Crystal	System	Method	Remark	Result
dissociation of adsorbed SiI$_2$ into SiI* and I* on Si-terminated t-MoSi$_2$(112) (tetragonal)	-	RPBE//rev-vdW-DF2	not checked against measurements; a pose with a barely broken bond is lower; the surface itself rearranges	energy of reaction with all species adsorbed separately -0.48 eV
step from cyclo[CH(O)CH$_2$CH$_2$CHCHCH$_2$CH$_2$CH]* and O* (initial state) to cyclo[CCH$_2$CH$_2$CHCH(O)CH$_2$CH$_2$CH]* and OH* (final state) on the Ir(211) facet	-	rev-vdW-DF2	not checked against measurements	energy of reaction with all species adsorbed separately -0.36 eV
the reaction CH2CHCHCH* → CHCHCHCH* + H* on Ru(0001)	-	optB88-vdW//rev-vdW-DF2	not checked against measurements	energy of reaction with all species adsorbed separately -0.28 eV
the reaction SiFN(CH3)2* → N(CH3)2* + SiF* on Ni-terminated δ-Ni2Si(100) (axes b < a < c)	-	rev-vdW-DF2	not checked against measurements	energy of reaction with all species adsorbed separately 0.47 eV
ligand loss from Al(CH$_3$CH(CH$_2$)CH$_3$)2Cl* to give Al(CH$_3$CH(CH$_2$)CH$_3$)Cl* and CH$_3$CH(CH$_2$)CH$_3$* on aluminum/rhodium-terminated RhAl(110)	-	r²SCAN+rVV10//rev-vdW-DF2	this method puts whole depositions too far uphill; an adsorbate has partly split	energy of reaction with all species adsorbed separately 0.10 eV
decomposition of adsorbed BN(C(CH$_3$)(NCH$_3$))(CH$_3$) to adsorbed Me-amd and an adsorbed boron atom on Cu(111)	Me-amd: N,N'-dimethylacetamidinate	RPBE//rev-vdW-DF2	not checked against measurements	energy of reaction with all species adsorbed separately 2.14 eV
dissociation of adsorbed Al(N(CH$_3$)$_2$) into adsorbed Al and adsorbed N(CH$_3$)$_2$ on Al/Ni-terminated NiAl(110)	-	RPBE//rev-vdW-DF2	this method puts whole depositions too far uphill	energy of reaction with all species adsorbed separately 1.53 eV
amorphous Ta$_2$O$_5$ film surface with an areal OH density of 4.7/nm²	reaction MoO2Br2 → MoO2Br* + Br*, in-plane cell area 1.27 nm²	rev-vdW-DF2//r²SCAN+rVV10	not checked against measurements; one patch of a glass that a learned potential made; other bonds change too; the slab has a lower form	annealed-surface reaction energy, separated reactants to adsorbed products -1.80 eV
the reaction SiH2CH2CHCH2* → SiHCH2CHCH2* + H* on Si-terminated IrSi(011) (axes b < a < c)	-	RPBE//rev-vdW-DF2	not checked against measurements	energy of reaction with all species adsorbed separately -0.14 eV
amorphous HfO2 with 6.7 OH per nm²	reaction O-H* + HfCl4 → O-HfCl3* + HCl at a full inhibitor layer of aniline (bound by aniline + OH* → C6H6N* + H2O; 4.2 per nm²), less one molecule per cell,, 1.19 nm² cell	HSE06-D3(BJ)//r²SCAN+rVV10	not checked against measurements; one patch of a glass that a learned potential made	ΔE, separated reactants → separated products -0.90 eV
Si(100)-(2×1), with one H on each dimer atom, carrying the product of Si-H* + RuCpEt(CO)2 → Si-RuEt(CO)2* + CpH	reaction RuEt(CO)2* + H2 → RuH(CO)2* + C2H6 (with further changes of bonds), in-plane cell area 1.18 nm²	rev-vdW-DF2//r²SCAN+rVV10	not checked against measurements; other bonds change too	reaction energy to the adsorbed products, relative to the separated reactants -0.85 eV; ΔE, separated reactants → separated products -0.65 eV; desorption energy of the gaseous by-product 0.19 eV
the reaction Pt(CH3)* + H* → Pt* + CH4* on Si-terminated PtSi(011) (axes b < a < c)	-	RPBE//rev-vdW-DF2	this method puts whole depositions too far uphill	energy of reaction with all species adsorbed separately 0.73 eV
amorphous SiO$_2$ film surface with an areal OH density of 4.1/nm²	reaction O-H* + Mo(PhEt)2 → O-Mo(PhEt)(PhEt·H)* (Mo(PhEt)2 = bis(ethylbenzene)molybdenum), in-plane cell area 1.45 nm²	r²SCAN+rVV10	not checked against measurements; one patch of a glass that a learned potential made; the slab has a lower form	annealed-surface reaction energy, separated reactants to adsorbed products -1.13 eV
reaction (Cp)* → CHCHCHCHCH* on Si-terminated TaSi2(10-12)	-	optB88-vdW//rev-vdW-DF2	not checked against measurements	energy of reaction with all species adsorbed separately -0.22 eV
dissociation of adsorbed cyclo[CH$_2$CH$_2$CH$_2$CH$_2$CH] into cyclo[CH$_2$CH$_2$CH$_2$CHCH]* and H* on Al/Sc-terminated Al$_3$Sc(111)	-	RPBE//rev-vdW-DF2	not checked against measurements	energy of reaction with all species adsorbed separately 0.23 eV
organosilicate glass (SiCOH) with CH2 as a quarter of its bridges (modelled as Si32C16O48H32)	reaction Si-C + H2 → Si-H + H-C of one molecule with one Si-C bond, at one 1.86 Å bond picked as typical, with the attacked Si bonded to 2 O and 2 C, and the leaving C to 2 H and 2 Si at angles of 107°, 110° and 115° to the bond	rev-vdW-DF2 on r²SCAN+rVV10 geometries	the same calculation in r2SCAN+rVV10 missed its lab check on reaction energies; the glass is a bond-switching model	ΔE$_r$ with respect to the isolated gas molecule and the empty glass host (exothermic if < 0) 0.81 eV
decomposition of adsorbed CH$_3$C(O)$_2$CC(CH$_2$)O to adsorbed CH$_3$C(O)O and adsorbed CH$_2$C(C)O on the Mo(111) surface	-	rev-vdW-DF2	not checked against measurements	energy of reaction with all species adsorbed separately -0.62 eV
elementary step COH* → OH* + C* on C54-TiSi$_2$(131) with Si/Ti termination (indexed with a < b < c)	-	RPBE//rev-vdW-DF2	not checked against measurements; the surface itself rearranges	energy of reaction with all species adsorbed separately -1.26 eV
reaction Ru(CH3NC(CH3)NCH2)(Me-amd)* → Ru(Me-amd)* + CH3NC(CH3)NCH2* on Al-terminated RuAl(100)	Me-amd: N,N'-dimethylacetamidinate	rev-vdW-DF2	this method puts whole depositions too far uphill	energy of reaction with all species adsorbed separately 0.49 eV
bare SrO-terminated tetragonal SrTiO$_3$(001)	etch step SF4(g) → F (on 2 Sr) + F (on 3 Sr and 1 Ti) + SF2 (on 2 O and 2 Sr) (SF4 breaking its S-F bond), 1.21 nm² slab cell	rev-vdW-DF2//r²SCAN+rVV10	not checked against measurements	ΔE from the separated reactants to the product -4.64 eV
the reaction CH3C(O)NCH* → CH3C(O)N* + CH* on Ni(111)	-	optB88-vdW//rev-vdW-DF2	not checked against measurements	energy of reaction with all species adsorbed separately -0.43 eV
SiCl(a) + H(a) → HCl(a) + Si(a) on Rh(111)	-	optB88-vdW//rev-vdW-DF2	not checked against measurements	energy of reaction with all species adsorbed separately 1.54 eV
the reaction cyclo[CH2CH2CH2CHCHCH]* → chd* + H* on N/Ti-terminated TiN(100)	chd: 1,3-cyclohexadiene	RPBE//rev-vdW-DF2	not checked against measurements	energy of reaction with all species adsorbed separately 1.15 eV
bare W(110)	reaction MoOCl4 → MoOCl3* + Cl* (dissociative adsorption), 1.13 nm² cell	r²SCAN+rVV10	not checked against measurements; a structure isn't fully relaxed	reaction energy ΔE, separated reactants → product, at the most favorable site found -7.41 eV
the reaction SiH4* + Cl* → SiH3* + HCl* on Si-terminated NiSi2(111)	-	optB88-vdW//rev-vdW-DF2	not checked against measurements	energy of reaction with all species adsorbed separately 0.73 eV
surface reaction SiH$_3$I* → SiH$_3$* + I* on the Si-terminated MnP-type RhSi(011) surface (axes b < a < c)	-	rev-vdW-DF2	not checked against measurements; a pose with a barely broken bond is lower	energy of reaction with all species adsorbed separately -1.12 eV
TiSi$_2$O$_6$ glass	reaction Ti-O + H2O → Ti-OH + H-O of one molecule with one Ti-O bond, one 2.18 Å bond screened for low saddle-point and product energies, nearest neighbours 6 O for the attacked Ti and 3 Ti for the leaving O, whose remaining bonds lie 92° and 98° from this one	PBE0-D3(BJ) on r²SCAN+rVV10 geometries	the same calculation in r2SCAN+rVV10 missed its lab check on reaction energies; a learned potential made the glass; other bonds change too; the search is unsure in glasses with a metal	ΔE$_r$ with respect to the isolated gas molecule and the empty glass host (exothermic if < 0) -1.56 eV
OH-covered a-InGaZnO$_4$ with 6.9 OH nm⁻²	reaction O-H* + O-Mg(C5H5)* → (O)2Mg* + CpH (later ligand exchange; following O-H* + MgCp2 → O-Mg(C5H5)* + CpH; the grafted Mg is bonded to one O and one OH of the surface), in-plane supercell area 1.16 nm²	HSE06-D3(BJ)//r²SCAN+rVV10	not checked against measurements; one patch of a glass that a learned potential made	ΔE$_r$ at the best site identified, products at infinite separation 0.83 eV
TaF$_5$* → TaF$_4$* + F* on the Al-terminated Al$_3$Ta(110) surface	-	r²SCAN+rVV10//rev-vdW-DF2	this method puts whole depositions too far uphill	energy of reaction with all species adsorbed separately -0.01 eV
the reaction AlH2(N(CH3)3)* → AlH(N(CH3)3)* + H* on Al-terminated θ-CuAl2(001)	-	r²SCAN+rVV10//rev-vdW-DF2	this method puts whole depositions too far uphill	energy of reaction with all species adsorbed separately 0.39 eV
w-CoO(0001) with a bridging OH density of 5.7 × 10¹⁴ cm⁻² (Co native oxide model)	reaction [C5H7O2]* + MoCl5 → Cl* + [C5H7O2]MoCl4* at a full inhibitor layer of acetylacetone (enol) (bound by Hacac + OH* → C5H7O2* + H2O; 2.8 per nm²), in-plane cell area 1.40 nm²	optB88-vdW//r²SCAN+rVV10	not checked against measurements; this method nearly closes the oxide's gap	reaction energy to the adsorbed products, relative to the separated reactants -1.95 eV
surface dissociation step PH$_2$* + * → PH* + H* on Al/Co-terminated CoAl(110)	-	optB88-vdW//rev-vdW-DF2	not checked against measurements	energy of reaction with all species adsorbed separately -0.25 eV